Simulation summary

VGaRb4F12 (space group P-3m1) (uniaxial strain ε = -3% along [0001]) was studied in HSE, where its calculated band gap Eg equals 2.71 eV.